First-principles data

When LiCu2AsS4 (I-42m) is calculated with HSE06, the computed bandgap is 1.95 eV.
When HgWO4 (P2/c) is calculated with HSE06, the computed bandgap is 3.36 eV.